DFT results

compound & system & functional & remark & ⁶⁷Zn quadrupole coupling C_Q (eQV_zz/h) [MHz] \\
\hline
amorphous InGaZnO4 (cooled at 3 K/ps) & Zn atom (bonded to 4 O at 1.87 to 2.13 Å), defect-free, quenched sample 2 & HSE06 on r2SCAN geometries & such values missed their lab check; a learned potential made the glass & 28.3 \\